First-principles data

- orthorhombic Hf3Zr2ScCoBi2 (space group Ama2, orthorhombic): HSE theoretical band-gap energy 0.0 eV
- tetragonal Ca2Pd2Bi (space group P4/mbm, tetragonal): r2SCAN+rVV10+SOC theoretical band-gap energy 0.0 eV
- tetragonal Y2ZrAs3(1 1 0) (space group I4/mmm, tetragonal), 5.6-Å-thick slab: HSE theoretical band-gap energy 0.0 eV
- monoclinic In5Se(0 1 0) (space group Cm, monoclinic), 3.8-Å-thick slab: LDA theoretical band-gap energy 0.0 eV
- MgYPt4Al2 (space group R-3m), (11-20) surface, 4.3 Å film: HSE theoretical band-gap energy 0.0 eV
- hexagonal CaNiSi2 (space group P6_3/mmc, hexagonal): HSE theoretical band-gap energy 0.0 eV
- tetragonal Sc8Ta (space group I4/mmm, tetragonal): HSE theoretical band-gap energy 0.0 eV
- RuPtNi2Al4 (space group P4mm), (110) surface, 8.5 Å film: r²SCAN theoretical band-gap energy 0.0 eV
- Pt4Cu3Al3 (space group P3m1), (11-20) surface, 8.3 Å film: HSE theoretical band-gap energy 0.0 eV
- Ba2MgSn2 (space group C2/m): GGA-PBEsol theoretical band-gap energy 0.0 eV
- NbFeNiGa (space group I-4m2): HSE theoretical band-gap energy 0.0 eV
- CoNi2Al2, (10-11) film, with a thickness of about 9 Å, orientation given in the ordered crystal's own axes: GGA-PBEsol theoretical band-gap energy 0.0 eV
- Cs2BaCd2Te4 (space group C2/m): HSE theoretical band-gap energy 2.2 eV
- IrNiCuAl, (110) film, approximately 8 Å thick: HSE theoretical band-gap energy 0.0 eV
- monoclinic ordered Cd0.75Zn0.25S0.25Te0.5Se0.25 (space group Pm, monoclinic): HSE theoretical band-gap energy 0.8 eV
- tetragonal Ru4CoAu4 (space group I4/mmm, tetragonal): HSEsol theoretical band-gap energy 0.0 eV